First-principles data

## ordered FeSe1.5S0.5 (P21)
r2SCAN results
ΔHf: -0.31 eV/atom

## K4Li2Pr4Bi5 (P-3m1)
r2SCAN results
ΔHf: -0.81 eV/atom

## Ta2VB4C (R-3m)
r2SCAN results
ΔHf: -0.71 eV/atom

## Sc2BeB2C (Pmm2)
r2SCAN+rVV10 results
ΔHf: -0.70 eV/atom

## Cs3Sc2Br9 (P-3m1)
PBE results
ΔHf: -1.81 eV/atom

## Li4Re5N10 (Cm)
r2SCAN results
ΔHf: -0.53 eV/atom

## NaBiHf2O6 (Pmc21)
r2SCAN results
ΔHf: -2.88 eV/atom

## Th5OsAs4 (P4/nmm)
PBE results
ΔHf: -1.14 eV/atom

## ScPtAs (F-43m), no spin
r2SCAN results
ΔHf: -1.25 eV/atom

## MgTi2Co4Be (P4/mmm)
PBE results
ΔHf: -0.29 eV/atom

## PaIrSe4 (P2/m)
r2SCAN results
ΔHf: -1.05 eV/atom

## Hf2TaB6 (P6/mmm)
PBE results
ΔHf: -0.90 eV/atom

## Li6BaNiO6 (R-3m)
PBE results
ΔHf: -1.71 eV/atom

## CoMnF4 (C2/m)
r2SCAN+U results
ΔHf: -2.59 eV/atom

## SrLa2Se4 (I-42d)
r2SCAN results
ΔHf: -2.36 eV/atom

## Rb2AgAuI6 (P21)
r2SCAN+rVV10 results
ΔHf: -0.76 eV/atom

## Na3LiRe4O16 (P2/m)
HSE06 results
ΔHf: -1.80 eV/atom

## SmSn4Sb3Te2 (R-3m)
r2SCAN results
ΔHf: -0.39 eV/atom

## ThB2O5 (I41/amd), without spin polarization
r2SCAN results
ΔHf: -3.17 eV/atom

## Na5AuBi2 (I4/mcm)
r2SCAN+rVV10 results
ΔHf: -0.29 eV/atom

## Si(CN)Cl3 (R3m)
r2SCAN+D4 results
ΔHf: -0.73 eV/atom

## CaCu2O4 (I41/a)
PBE results
ΔHf: -1.29 eV/atom

## K2AgVS4 (C2/c), without spin polarization
r2SCAN+rVV10 results
ΔHf: -1.11 eV/atom

## Na2BiO3 (C2)
r2SCAN results
ΔHf: -1.50 eV/atom